{"compound": "silicon substituted for carbon near the interface of SiO2 with the (1-100) face of 4H-SiC", "system": "5.6 Å into the 4H-SiC from interface 1, at a site bonded to 4 Si", "method": "HSE06", "remark": "one site in one model; this method missed its lab check", "isotropic Si-29 hyperfine coupling of the atom with the most spin (charge state +2) [MHz]": -2.2}
{"compound": "Si2N2O on Si(001)", "system": "Si dangling bond (backed by three Si, a centre of the Pb family) with N in place of the Si near the interface, 0.9 Å into the Si from interface 1", "method": "HSE06", "remark": "one site in one model; this method missed its lab check", "isotropic Si-29 hyperfine coupling of the atom with the most spin (charge state -1) [MHz]": -300.8}
{"compound": "O vacancy near the amorphous SiO2/β-Ga2O3(-201) interface", "system": "5.7 Å into the amorphous SiO2 from interface 1, at a site bonded to 2 Si", "method": "HSE06", "remark": "one site in one model; this method missed its lab check", "isotropic Si-29 hyperfine coupling of the atom with the most spin (charge state +1) [MHz]": -266.4}
{"compound": "a Si vacancy near the interface of SiO2 on Si(111)", "system": "3.8 Å into the Si from interface 2, at a site bonded to 4 Si", "method": "HSE06", "remark": "one site in one model; this method missed its lab check", "isotropic Si-29 hyperfine coupling of the atom with the most spin (charge state +1) [MHz]": -205.9}
{"compound": "vacant O site near the boundary between non-crystalline La2O3 and non-crystalline SiO2", "system": "6.0 Å into the amorphous SiO2 from interface 1, at a site bonded to 2 Si", "method": "HSE06", "remark": "one site in one model; this method missed its lab check", "isotropic Si-29 hyperfine coupling of the atom with the most spin (charge state -1) [MHz]": -1041.8}
{"compound": "an O vacancy with added F near the interface of Si4O5N2 on Si(001)", "system": "4.7 Å into the amorphous Si4O5N2 from interface 1", "method": "HSE06", "remark": "one site in one model; its depth differs with its charge; this method missed its lab check", "isotropic Si-29 hyperfine coupling of the atom with the most spin (charge state 0) [MHz]": -1111.4}